First-principles data

Sr2NH (Fd-3m), in the unit cell of Sr2NF; PBEsol; hole effective mass mh* harmonically averaged over directions: 4.051 m_e
ZnSiPSb (Cc); TASK; hole effective mass mh* harmonically averaged over directions: 0.214 m_e
wurtzite MgTe, [1-100]–[11-20] shear strain: +3.6%; r2SCAN; hole effective mass mh* harmonically averaged over directions: 0.586 m_e; total energy per atom referenced to zero strain: 1.787 meV atom⁻¹; shear stress: 0.471 GPa
scheelite LuNbO4 (I41/a), +2.4% biaxial strain in the (001) plane; SCAN (remark: doubtful); hole effective mass mh* harmonically averaged over directions: 2.150 m_e
C10H24P2O4 (C2/m), +1% strain applied along the [001] axis; rVV10 (remark: doubtful); hole effective mass mh* harmonically averaged over directions: 3.180 m_e
KRb5Cu2Br4 (C2/m); LDA (remark: doubtful); hole effective mass mh* harmonically averaged over directions: 1.955 m_e
Pb2SnZr3O9 (Cmmm); r2SCAN (remark: doubtful); hole effective mass mh* harmonically averaged over directions: 0.643 m_e
CuAlS2 (R-3m); WC; hole effective mass mh* harmonically averaged over directions: 0.702 m_e; vs experimental value: CuAlS2 (I-42d): hole mass = 1.1 m_e (single crystal, heavy holes, topmost valence band V1, from exciton translation mass 1.0-1.3, exciton reflectivity analysis)
C6Cl2N4S2 (P21/c), at 4 GPa; r²SCAN+D3(BJ); hole effective mass mh* harmonically averaged over directions: 2.515 m_e
BaNb2O6 (Pmma), +1.6% biaxial strain in (010), no Poisson relaxation; r2SCAN (remark: doubtful); hole effective mass mh* harmonically averaged over directions: 2.309 m_e
C6H7FO3 (P1), at 1 GPa; mBEEF (remark: doubtful); hole effective mass mh* harmonically averaged over directions: 6.869 m_e
β-O, under biaxial strain of -2% in the (0001) plane; HSE06+D3 (remark: doubtful); hole effective mass mh* harmonically averaged over directions: 4.591 m_e
RuFeP4 (P2/m), under biaxial strain of -1% in the (001) plane; WC (remark: doubtful: the gap is so narrow that the bands may be inverted); hole effective mass mh* harmonically averaged over directions: 0.355 m_e
BaAgAsS4 (I-4); PBEsol (remark: doubtful: it relaxed to a cell whose proportions differ from the given one's by over 8%); hole effective mass mh* harmonically averaged over directions: 1.270 m_e
C2H12Tl2N2 (P21/c); r²SCAN+D4+SOC; hole effective mass mh* harmonically averaged over directions: 1.959 m_e
C10H8Br2Cl2As2Pt (P-1); r²SCAN+D3(BJ) (remark: doubtful); hole effective mass mh* harmonically averaged over directions: 1.696 m_e
BaCa4Te3Se2 (Cm), +2.4% biaxial strain in the (010) plane; r2SCAN; hole effective mass mh* harmonically averaged over directions: 0.416 m_e; total energy per atom referenced to zero strain: 8.896 meV atom⁻¹; average in-plane stress (tensile positive): 1.797 GPa
C10H8Br2I2N2Pd (P-1); rVV10 (remark: doubtful); hole effective mass mh* harmonically averaged over directions: 4.949 m_e
PbCd2Se3 (P21/m); LDA (remark: doubtful: the gap is so narrow that the bands may be inverted); hole effective mass mh* harmonically averaged over directions: 0.401 m_e
orthorhombic InS (Pnnm); r2SCAN; hole effective mass mh* harmonically averaged over directions: 0.530 m_e; shear modulus (VRH average): 20.04 GPa; Young's modulus E in the Hill approximation: 48.86 GPa; Poisson's ratio from the Hill-averaged bulk and shear moduli: 0.219; isotropic aggregate VP: 3.353 km s⁻¹
NaAuH2S2 (Pm), in the unit cell of NaAgH2S2; PBEsol (remark: doubtful); hole effective mass mh* harmonically averaged over directions: 0.928 m_e
HgGeTeO6 (P312); PBEsol; hole effective mass mh* harmonically averaged over directions: 0.927 m_e; shear modulus (VRH average): 36.72 GPa; Young's modulus E in the Hill approximation: 100.4 GPa; stiffness matrix element C11: 265.4 GPa; stiffness matrix element C12: 140.2 GPa; stiffness matrix element C13: 73.12 GPa
CdZn7S7Se (P3m1); mTASK; hole effective mass mh* harmonically averaged over directions: 0.570 m_e; median ħω of optical transitions: 8.066 eV
Zn3CdGa2N2O4 (P1); GLLB-SC; hole effective mass mh* harmonically averaged over directions: 0.706 m_e
C6H2F4O2 (P21/c), under biaxial strain of +3% in the (010) plane; LDA (remark: doubtful); hole effective mass mh* harmonically averaged over directions: 7.676 m_e
Ca3OTe2 (P-3m1); r2SCAN; hole effective mass mh* harmonically averaged over directions: 0.378 m_e
C16Co3CrNO14 (P21/m), external pressure of 2 GPa; rVV10 (remark: doubtful); hole effective mass mh* harmonically averaged over directions: 6.514 m_e
PtSiS (Pca21); MS-B86bl; hole effective mass mh* harmonically averaged over directions: 0.389 m_e
Ag5Se2Cl (C2/m), under biaxial strain of +1.6% in the (001) plane; vdW-DF-C09; hole effective mass mh* harmonically averaged over directions: 0.688 m_e
GeH8 (I-4m2), at 1 GPa; HSE06+D3 (remark: doubtful: two programs disagree under rev-vdW-DF2); hole effective mass mh* harmonically averaged over directions: 2.406 m_e
Pb2Hg2S3Te (R3m); r2SCAN; hole effective mass mh* harmonically averaged over directions: 0.776 m_e
Li5PS (P4/mmm); PBEsol+D3(BJ); hole effective mass mh* harmonically averaged over directions: 0.413 m_e